When Fe9Si12B3O40NH8 [P1] is calculated with r2SCAN+U+rVV10, the volume per atom is 13.9 Å3/atom.